DFT results

Na2O9Si4 [P63/m, no. 176]
functional: r2SCAN+rVV10
density: 3.02 g/cm³
energy above competing phases: 42 meV/atom
cohesive energy: 5.98 eV/atom
lab value: Na2O9Si4 (ertixiite, cubic): density = 2.34 g/cm³ (calculated from X-ray cell)

HgCdGeS4 [I-4]
functional: HSE06+D3
calculated least direct gap: 2.70 eV
calculated band gap with spin-orbit coupling: 2.67 eV
density: 5.07 g/cm³
energy above competing phases: 10 meV/atom

γ-Ge3N4, H interstitial defect (H_i)
functional: DFT (r2SCAN)
change of the cell's net moment with one H atom added: 0.00 μB

Mo2NiO7 [P-3, no. 147]
functional: r2SCAN+U+rVV10
largest atomic moment: 1.68 μB
magnetisation: 0.00 T
lead of parallel spins over the best other order: -10 meV per magnetic atom

BaS2Sn(210) [P21/c, no. 14]
functional: DFT (r2SCAN)
surface energy: 0.4 J/m²

SnTe [Pnma], (101) surface
functional: DFT (r2SCAN)
surface energy: 0.1 J/m²

Al8Au3Ga [Pm-3m, no. 221], temperature: 1000
functional: PET-MAD, by classical dynamics at 300 K
linear thermal expansion at 300 K in dynamics under a universal potential: 12.6 10⁻⁶/K

Ag3O4Ta [C2/c, no. 15]
functional: DFT (r2SCAN)
formation energy: -1.4 eV per atom

As4SiTe7(10-13) [P-3m1, no. 164]
functional: RPBE
adsorption energy of H by RPBE: -0.30 eV

AsLaOZn [R-3m, no. 166]
functional: hybrid DFT (HSE06)
calculated band gap: 1.7 eV
lab value: AsLaOZn (phase not stated): band gap = 1.5 eV (approximate)

CsGa8Pt5 [P4/mmm, no. 123]
functional: RPBE
remark: on (001)
potential of zero charge in RPBE: -2.28 V
double layer's capacitance in RPBE: 12.5 μF/cm²

Ag15Br17ILi3 [P31m, no. 157]
functional: r2SCAN+D4
formation energy: -0.6 eV per atom

AuLaSn(100) [F-43m, no. 216]
functional: DFT (r2SCAN)
surface energy: 0.9 J/m²

Ge2NdY [Pmn21, no. 31]
functional: DFT (r2SCAN)
volume: 24 Å³ per atom

NiO [P63/mmc, no. 194]
functional: r2SCAN+U
density: 6.72 g/cm³
energy above competing phases: 79 meV/atom
lab value: NiO (bunsenite, Fm-3m): density = 6.809 g/cm³ (X-ray)

Be8GaTe12Zn3 [P1, no. 1]
functional: r2SCANh
formation energy: -0.5 eV per atom

Ca3Pd2RhSr3 [Pnma, no. 62]
functional: DFT (r2SCAN)
shear modulus: 15 GPa
Young's modulus: 40 GPa

B2CrTa [Cmcm, no. 63]
functional: DFT (r2SCAN)
density: 10.74 g/cm³
energy above competing phases: 5 meV/atom
cohesive energy: 6.61 eV/atom
states at Fermi level: 0.40 per eV per atom

NaPd3P6 [C2/c]
functional: DFT-PBEsol
magnetic moment: 0.0 μB per atom

HgI3Li [I-4, no. 82], Te substituting for I (Te_I)
functional: r2SCAN+rVV10, against HSE06's band edges
defect's donor level, below the conduction-band bottom: 1.27 eV
dopant acceptor level above the valence-band top: 1.31 eV
defect's deepest level, from the nearer band edge: 1.01 eV

As4Sc3Zr [Pm-3m, no. 221]
functional: DFT (r2SCAN)
bulk modulus: 102 GPa

Zr7Sn16TcO48 [P-31m]
functional: DFT (r2SCAN)
density: 6.47 g/cm³
energy above competing phases: 108 meV/atom
cohesive energy: 5.56 eV/atom

SbTa3W2 [P4/nmm, no. 129]
functional: r2SCAN+rVV10
density: 15.34 g/cm³
energy above competing phases: 86 meV/atom
cohesive energy: 7.51 eV/atom
states at Fermi level: 0.53 per eV per atom

Co15Ge2Si3 [I4/mmm]
functional: DFT (r2SCAN)
magnetic moment: 1.1 μB per atom